Calculated properties

## rock-salt BaTe(110), 19.7 Å film
PBE results
calculated band gap: 1.2 eV